DFT results

Calculations on the V_Mo–C complex in cubic Mo3Si (trimolybdenum silicide) in Pm-3n with RPBE on rescaled r²SCAN geometries (remark: not checked against measurements) yield a log₁₀(N_vac/N_host) for a trapped C fraction of 0.5 at T = 100 °C of -29.5, a log₁₀(N_vac/N_host) for a trapped C fraction of 0.5 at T = 400 °C of -16.7 and a log₁₀(N_vac/N_host) for a trapped C fraction of 0.5 at T = 800 °C of -10.8.